DFT results

With r²SCAN+rVV10, we obtain for one Mn adatom at the triangular-microfaceted B step of the Ir(111) surface a nearest-neighbour distance to Ir at the foot of the step of 2.55 angstrom, a Bader charge at the foot of the step of 0.88 e and a Hirshfeld local magnetic moment magnitude at the bottom of the step of 4.33 μB.